Calculated properties

Calculations on TiZrLaKO6 (P2/m) (pressure: 4.5 GPa) with DFT (PBE) yield a longest distance from Zr to its first shell of neighbours of 2.103 Å and a change in volume of -2.639 %. Calculations on SnSiGe2 (P3m1) (ordering with P3m1 symmetry, 33% of pairs unlike) with SevenNet-0 (machine-learned potential) yield a volume of 25.5 Å³/atom. Calculations on Ga2In2P3As (R3m) (+1.5% [0001] uniaxial strain) with DFT (PBEsol) yield an energy relative to the unstrained cell of 1.976 meV/atom and a uniaxial stress, positive in tension of 1.877 GPa. Calculations on dhcp Al (P63/mmc) (at 3 GPa) with rSCAN yield a density of states within about 0.2 eV of the Fermi level of 0.360 states/eV per atom and a mean Fermi velocity of 13.57 10⁵ m/s. Calculations on GaAl2P3 (Cm) with DFT (PBEsol) (remark: doubtful: it includes the strain energy of another functional's geometry) yield a formation energy of -0.51 eV/atom. Calculations on indium sulfide (InS) (Fm-3m) with DFT (PBE) yield an elastic constant C44 of 17.94 GPa, a Poisson's ratio (Hill average) of 0.409, a longitudinal speed of sound in a polycrystal of 3.703 km/s, a transverse speed of sound in a polycrystal of 1.453 km/s and an elastic Debye temperature of 172.3 K. Calculations on rubidium scandium vanadium oxide (RbScV2O7) (P2/c) with DFT (r2SCAN) yield a largest spin moment on one atom of 0.000 μB. With GFN1-xTB (tight binding), we obtain for molybdenum tungsten sulfide (Mo3WS8) (Imm2) (remark: doubtful: it relaxed to a cell whose proportions differ from the given one's by over 8%; without LO-TO splitting) a highest zone-center phonon frequency of 429 cm-1.